Calculated properties

| Compound | Symmetry | System | Theory | Remark | Result |
|---|---|---|---|---|---|
| 2H-aluminum nitride | - | Ru interstitial (Ru_{i}) | r²SCAN with HSE06 band edges | a lower state may be missing; an unsure finite-size correction | zero phonon line (hole capture at charge +1) 3.49 eV; relaxation energy (hole capture at charge +1) 1.37 eV; mean phonon energy (hole capture at charge +1) 56 meV; classical barrier to nonradiative capture (hole capture at charge +1) 0.82 eV; emission width at 300 K (hole capture at charge +1) 0.73 eV |
| amorphous TiO2 surface bearing 4.1 OH groups per nm² | - | reaction O-H* + MoO2Cl2 → O-MoOCl2(OH)*, 1.46 nm² periodic slab model | r²SCAN+rVV10 | this method missed its lab check on barriers; a lower path may exist; one patch of a glass that a learned potential made | activation barrier (from the adsorbed state) 1.38 eV; transition-state energy (relative to the separated reactants) -0.01 eV |
| polar orthorhombic (Pca21) ZrO2 with Sc on 12.5% of the cation sites and Ta on 12.5% of the cation sites | - | stress-free, one quasi-random Zr24Sc4Ta4O64 cell, lowest unconstrained path found for polarization reversal in 32 formula units | DFT-LDA | not checked against measurements; the saddle is unconfirmed | switching barrier 39.1 meV per formula unit |
| amorphous HfO2 surface bearing 6.7 OH groups per nm² | - | reaction C3H9OSi* + H* → C3H10OSi at a full inhibitor layer of hexamethyldisilazane (bound by SiMe3(NHSiMe3) + H* → SiC3H9* + SiC3H11N; 2.5 per nm²), 1.19 nm² periodic slab model | transition-state theory on HSE06-D3(BJ)//r²SCAN+rVV10 | r2SCAN+rVV10 missed its lab check on layers' densities and losses; one patch of a glass that a learned potential made | Arrhenius activation energy of the forward reaction (250 °C) 0.70 eV; log10 of the rate constant of the forward reaction in s⁻¹ (250 °C) 5.6; Arrhenius activation energy of desorption of the gaseous product (250 °C) 1.45 eV; log10 of the rate constant of desorption of the gaseous product in s⁻¹ (250 °C) 4.4 |
| an isolated pair of neutral H and Kr atoms | - | lowest electronic state found, head-on collision, by centre-of-mass energy | scalar-relativistic MP2 | not checked against measurements | distance of closest approach (at 1000 eV) 0.1728 Å; distance of closest approach (at 3000 eV) 0.0903 Å |
| H/Si(001)-(2×1) (fully covered apart from the reacting sites) | - | band of the Si-H stretch of SiH2 bonded to two Si (the lower in wavenumber of 2 such; one mode per cell) at the reacting site before the step Cl* + H* → HCl(g) (with one atom from each of two neighbouring top atoms that aren't dimerised (SiH-Cl and SiH-H); each site atom also has an outer H), slab model with a cell area of 2.4 nm² | rev-vdW-DF2 | - | harmonic wavenumber 2093 cm-1 |
| free-standing (001) nanosheet of β-Ga2O3 (C2/m) containing 3 layers of cations | - | Miller indices referred to a 12.2 × 3.0 × 5.8 Å cell, clean surface | PBEsol on r²SCAN+rVV10 geometries | not checked against measurements; it may have no barrier to the lower form; only metastable | surface energy (mean of both faces) 1.52 J/m2; energy relative to the bulk β (C2/m) phase 590.3 meV per cation; magnitude of the difference between its faces' vacuum levels 0.10 eV |
| hydroxylated (101) surface of α-cristobalite SiO2, initially with 4.9 single silanol groups nm⁻², after adsorbing 1.2 HF nm⁻² | - | in-plane supercell area: 1.63 nm2 | r²SCAN+rVV10 | - | mean Bader charge (added H bonded to 1 O) 0.62 e; mean H-O bond length (added H bonded to 1 O) 0.971 Å |
| gaseous ZnMe(NEt2) | - | name: (diethylamido)(methyl)zinc | ωB97M-V//ωB97X-D3(BJ) | not checked against measurements | vertical ionization energy 7.39 eV; adiabatic ionization energy 7.18 eV |
| gas-phase dissociative electron attachment e⁻ + ZrMeCl2 → ZrMeCl + Cl⁻ | - | - | ωB97M-V//ωB97X-D3(BJ) | not checked against measurements; a ground state's spin is unsure | thermochemical threshold energy at 0 K 1.82 eV |
| C_i at the 52.2° Σ75 (3 -4 0)/(2 -11 10) asymmetric GB in RuAl (CsCl type) | - | stability rank 16 (of 125 sites, from the most stable down) by ML interatomic potential, 0.75 solute atoms per nm² of area | LAK + Landauer transport | the same calculation in r2SCAN missed its lab check on pure metals' clean boundaries | specific resistance added to the clean boundary's 0.186 fΩ m²; specific resistance 1.60 fΩ m²; mean electron reflection probability (incident from the (3 -4 0) grain) 68.4 %; mean electron reflection probability (incident from the (2 -11 10) grain) 68.5 %; Landauer conductance per area 0.4279 ×10¹⁵ S/m² |
| the reaction RuH2(PF3)4* → RuH2(PF3)3* + PF3* on Ru/Si-terminated CsCl-type RuSi(110) | - | - | harmonic transition-state theory on RPBE//rev-vdW-DF2 | - | log10 of the backward rate constant in s⁻¹ (300 °C, per site at unit coverages) -8.8; log10 of the reaction probability per collision from the gas (300 °C) -16.6 |
| otherwise H-terminated Ge(110) | - | band of the twist of SiH2 bonded to C and Ge (mixed with the rock of CH3 bonded to Si; one mode per cell) at the reacting site after the step SiH3CH3(g) → SiH2CH3* + H* (at two bonded surface atoms (bare Ge and bare Ge)), slab model with a cell area of 1.4 nm² | r²SCAN+rVV10 | the product may have lower forms | share of the named motion in the band 71 % |
| TiSi2(001) (Strukturbericht C54, clean surface) | - | Al atom (in C2H6AlCl; bonded to 2 C and Cl, and to 2 Si and 2 Ti of the surface) of reacted AlMe2Cl (inserted into a surface bond), adsorbate coverage of 0.64 per nm² | PBEsol ΔSCF on r²SCAN+rVV10 geometries | its lab check passed, but had no case like this; the thin slab distorts; the surface is metastable, as it has a lower form; its calibration, in a metal, may not carry over; other products may be lower | core-level Al 2p3/2 binding energy (from the Fermi level, calibrated to one measured line) 73.62 eV |
| clean Mo(110) surface | - | C atom (in C4H10AlO; bonded to H, O and 2 C) of reacted AlMe2(OiPr) (split into C4H10AlO (on Mo) and CH3 (on Mo)), adsorbate coverage of 0.89 per nm² | r²SCAN on r²SCAN+rVV10 geometries | other products may be lower | Bader charge of C (ground state) 0.51 e; Bader charge of C (with the core hole, counting its charge) -0.61 e; adsorbate's gain of Bader electrons with the core hole (which overstates the charge transfer) 0.61 |
| the gas-phase dissociative electron attachment e⁻ + Ir(C5Me5)(CO) → Ir(CO) + C5Me5⁻ | - | - | ωB97M-V//ωB97X-D3(BJ) | not checked against measurements; a ground state's spin is unsure | thermochemical threshold energy at 0 K 2.01 eV |
| gas-phase reaction [InH2F]2 → 2 InH2F | - | - | CCSD(T)//PBE0-D3(BJ) | not checked against measurements | dissociation enthalpy at 298 K 195.8 kJ/mol |
| amorphous phase of In-Ga-Zn-O with 1:1:2 cation stoichiometry | - | O atom (bonded to 1 In, 1 Ga and 1 Zn; 3.82 Å from the defect) at interstitial H (charge +1; as a hydroxyl; nearest metals In at 2.5 Å, Zn at 2.5 Å, In at 2.7 Å, In at 2.7 Å and Zn at 2.7 Å) | HSE06 on r²SCAN geometries | such values missed their lab check; a learned potential made the glass | quadrupole coupling C_Q of ¹⁷O 5.56 MHz |
| gas-phase reaction Si(vinyl)Cl3 → SiHCl3 + C2H2 | - | - | ωB97M(2)//PBE0-D3(BJ) | not checked against measurements | activation enthalpy at 298 K (one step) 383.1 kJ/mol |
| ZrTi2Ni9 | R-3m, rhombohedral | r²SCAN geometry | r²SCAN+SOC | - | ballistic conductance per area (across the (0001) plane) 0.211 ×10¹⁵ S/m²; ballistic conductance per area (across the (10-10) plane) 0.132 ×10¹⁵ S/m²; ballistic conductance per area (across the (11-20) plane) 0.128 ×10¹⁵ S/m²; ballistic conductance per area (across the (10-11) plane) 0.138 ×10¹⁵ S/m² |
| (100)-oriented TiN with 22.4 × 10¹⁴ fluorine atoms/cm² added to its bare surface | - | recoil ejection of F from the surface, T = 0 K, cell area A = 0.71 nm², outward recoil ⊥ surface, outermost F bound to 1 surface Ti | r²SCAN molecular dynamics | not checked against measurements | outward kinetic energy left to the F once it has escaped (estimated after a recoil of 5.929 eV) 0.17 eV; outward kinetic energy left to the F once it has escaped (estimated after a recoil of 7.745 eV) 2.15 eV |
| TaBr5 adsorbed on hydroxylated α-Al2O3(0001) with 15.3 × 10¹⁴ bridging OH per cm² | - | molecularly adsorbed at 0.73 per nm² | r²SCAN+rVV10 | not checked against measurements; at best metastable, as a reacted form is lower in r2SCAN+rVV10; a bond of the surface opens | adsorption energy (negative if bound) -1.22 eV |
| gaseous Ni(CO)3(NCMe)⁺ | - | doublet, cation of: (acetonitrile)tricarbonylnickel | ωB97X-D3(BJ) | - | Ni-C distance (center to ligand) 1.975 Å; Ni-N distance 1.994 Å; smallest C-Ni-C angle 101 degrees; largest C-Ni-C angle 123 degrees; smallest C-Ni-N angle 99 degrees; largest C-Ni-N angle 137 degrees |
| polar orthorhombic (Pca21) ZrO2 with Ce on 6.25% of the cation sites | - | (001) film at +1% biaxial strain, one quasi-random Zr30Ce2O64 cell, uniform polarization reversal with oxygen crossing the cation planes, through Pbcm | r²SCAN+rVV10 | this method missed its lab check; real films switch at far lower fields | intrinsic coercive field from the path's steepest slope (forward) 13.2 MV/cm; intrinsic coercive field from the path's steepest slope (backward) 13.2 MV/cm |
| interstitial fluorine in amorphous gallium zinc oxide (Ga:Zn = 5:1) | - | site where it relaxes to a fluoride ion in the -1 charge state, F coordinated to Ga (1.95 Å) and Zn (2.02 Å), Fermi level at the CBM, relative to ½F2 | hybrid DFT (HSE06) | a learned potential made the glass; not checked against measurements; one site in one model | formation energy (charge -1) -3.87 eV |
| amorphous ZrF4 | - | top Zr atom (originally bonded to 6 F) carrying 2 hfac (the surface has 2 F fewer), 1.39 nm² cell | r²SCAN+rVV10 | crowded by its periodic images; one site of one small amorphous model | Bader charge of the Zr atom 2.89 e; total Bader charge of the ligands -1.27 e; outward displacement of the Zr atom -0.04 Å; length of the Zr atom's shortest bond to the surface 2.09 Å; number of the Zr atom's remaining bonds to the surface 5 |
| gaseous SnH2 | - | name: tin dihydride | B2GP-PLYP-D3(BJ)//ωB97X-D3(BJ) | not checked against measurements | vertical ionization energy 8.96 eV; adiabatic ionization energy (the cation is in loosely held pieces) 7.62 eV; vertical electron affinity 1.08 eV; adiabatic electron affinity 1.11 eV; anion vertical detachment energy 1.10 eV |
| amorphous InGaZnO4 cooled from the melt at 3 K/ps | - | O atom (bonded to 3 Ga; 3.68 Å from the defect) at interstitial H (charge +1; as a hydroxyl; nearest metals In at 2.5 Å, In at 2.7 Å, In at 2.7 Å, Zn at 2.7 Å and Ga at 2.7 Å) | HSE06 on r²SCAN geometries | such values missed their lab check; a learned potential made the glass | quadrupole coupling C_Q of ¹⁷O 6.57 MHz |
| gas-phase reaction Y(NMe2)3 + H2O → Y(NMe2)2(OH) + HNMe2 | - | - | ωB97M-V//PBE0-D3(BJ) | not checked against measurements | reaction enthalpy at 298 K -80.1 kJ/mol; Gibbs energy of reaction at 298 K and 1 bar -88 kJ/mol; Gibbs energy of reaction at 500 K and 1 bar -95 kJ/mol; Gibbs energy of reaction at 700 K and 1 bar -101 kJ/mol |
| gas-phase dissociation BCl3(SMe2)⁻ (in loosely held pieces) → BCl3⁻ + Me2S | - | - | ωB97M-V//ωB97X-D3(BJ) | not checked against measurements | dissociation energy at 0 K 1.04 eV |
| Mn at the Σ11 (113)[1-10] symmetric tilt grain boundary in fcc Rh | - | substituting for Rh, 2.78 solute atoms per nm² | r²SCAN + Landauer transport | this method missed its lab check on pure metals' clean boundaries; what a magnetic solute adds depends strongly on the functional; may not be converged | specific resistance added to the clean boundary's 0.091 fΩ m²; specific resistance 0.285 fΩ m²; mean electron reflection probability 40.2 %; Landauer conductance per area 1.412 ×10¹⁵ S/m² |
| F on O's site in amorphous In-Ga-Zn oxide (In:Ga:Zn = 2:2:1) | - | at an O site originally bonded to Ga at 1.83 Å, Zn at 1.99 Å, In at 2.18 Å, Fermi level at the conduction band minimum, against ½F2 and ½O2 | DFT (r2SCAN) | a learned potential made the glass; not checked against measurements; one site in one model; in a larger cell the conduction band may take its electrons | formation energy (charge -1) 0.72 eV |